First-principles data

1. ZnCdMg<sub>2</sub>O<sub>4</sub> (space group No. 156), P3m1 site ordering, fraction of unlike pairs = 30%: MACE-MPA-0 (machine-learned potential) volume 13.3 Å³ per atom
2. AlBiO<sub>3</sub> (space group No. 160), uniaxial strain ∥ [11-20]: +1.5%: PET-OMat-S (machine-learned potential) volume 11.6 Å³ per atom
3. Ca3Pd6NiP4 (space group C2/m): GGA-PBE volume 16.8 Å³ per atom
4. A15 GaMo<sub>3</sub>: GGA-PBE density 9.689 g/cm³, mean distance to the nearest neighbour 2.557 Å, lattice constant a 4.967 Å, mean distance from the Mo site to its 14 nearest neighbours 2.886 Å [observed: a = 4.943 Å (β-W type)]
5. Ru<sub>3</sub>WO<sub>8</sub> (space group No. 10): r²SCAN lattice constant a 4.582 Å, lattice constant b 3.055 Å, lattice constant c 9.208 Å, density 7.923 g/cm³, mean distance to the nearest neighbour 1.932 Å, β of the conventional cell 90.53 °
6. AlNa<sub>3</sub>P<sub>2</sub> (space group No. 15), biaxially strained by -3% in the (001) plane: GGA-PBEsol (remark: doubtful: it relaxed to a cell whose proportions differ from the given one's by over 8%) hole mass (harmonic mean over directions) 1.406 m_e, energy relative to the unstrained cell 7.800 meV/atom, mean in-plane stress, positive in tension -1.684 GPa
7. Al<sub>5</sub>In<sub>2</sub>PAs<sub>6</sub> (space group No. 8), strained +5.4% in shear between [100] and [010]: PET-OMAD-S+D3(BJ) (machine-learned potential) energy relative to the unstrained cell 5.329 meV/atom, shear stress 1.379 GPa
8. SnZrSr<sub>2</sub>O<sub>6</sub> (space group No. 87), biaxially strained by -1% in the (110) plane: GGA-PBEsol (remark: doubtful) hole mass (harmonic mean over directions) 2.262 m_e
9. AlCuIr (space group No. 216): PET-OMat-S (machine-learned potential) energy of formation 0.00 eV per atom
10. TiTaCo6 (space group P4/mmm), -1.5% uniaxial strain along [100]: GGA-PBEsol density of states within about 0.2 eV of the Fermi level 1.123 states/eV per atom, energy relative to the unstrained cell 1.967 meV/atom, uniaxial stress, positive in tension -3.494 GPa
11. InRb<sub>3</sub> (space group No. 225), 6 GPa: GGA-PBEsol density of states within about 0.2 eV of the Fermi level 1.402 states/eV per atom, mean Fermi velocity 2.671 10⁵ m/s
12. SbVSe<sub>4</sub> (space group No. 187), AFM, alternating (0001) planes: PBE+D3(BJ) volume 22.3 Å³ per atom
13. Al<sub>2</sub>Sc<sub>2</sub>YN<sub>5</sub> (space group No. 160): AM05 (remark: doubtful: the gap is so narrow that the bands may be crossed or inverted) calculated smallest direct gap 1.062 eV
14. SiGe<sub>11</sub> (space group No. 156), uniaxial strain ∥ [11-20]: -0.75%: GGA-PBE mean transverse strain 0.125 %
15. rocksalt ZnO, biaxially strained by -2% in the (111) plane: SevenNet-l3i5 (machine-learned potential) energy relative to the unstrained cell 7.562 meV/atom, mean in-plane stress, positive in tension -6.062 GPa
16. rutile TiO2 (space group P42/mnm), +3% uniaxial strain along [110]: HSE calculated smallest direct gap 3.334 eV [observed: unstrained TiO2 (rutile, P42/mnm): smallest direct gap 3.2 eV]